Calculated properties

monoclinic Al6Ag2AsP3S4 (space group P2/m) by DFT-r2SCAN -> net magnetization 0.00 μB per atom